{"formula": "Sr₆Te₃S₂Se", "sg": "C2, No. 5", "xc": "hybrid DFT (HSE06)", "remark": "doubtful", "effective mass of electrons [m_0]": 0.38}
{"formula": "Mg₂Zn₂SeTe₃", "sg": "P-4m2, No. 115", "xc": "DFT (r2SCAN)", "effective mass of electrons [m_0]": 0.18}
{"formula": "RbY₂AgS₄", "sg": "P-6m2, No. 187", "xc": "DFT (r2SCAN)", "effective mass of electrons [m_0]": 0.71}
{"formula": "TlNaTeBr4Cl2", "sg": "C2", "xc": "HLE16", "remark": "doubtful", "effective mass of electrons [m_0]": 2.08}
{"formula": "AgCuMgSnTe4", "sg": "I-4", "xc": "DFT (r2SCAN)", "effective mass of electrons [m_0]": 0.07}
{"formula": "BeMg₄S₅", "sg": "I-4m2, No. 119", "xc": "TASK", "effective mass of electrons [m_0]": 0.49}
{"formula": "Lu₂BiSbO₈", "sg": "C2, No. 5", "xc": "DFT (r2SCAN)", "effective mass of electrons [m_0]": 0.39}
{"formula": "MgIn₂GeN₄", "sg": "I-4, No. 82", "xc": "DFT (r2SCAN)", "effective mass of electrons [m_0]": 0.14}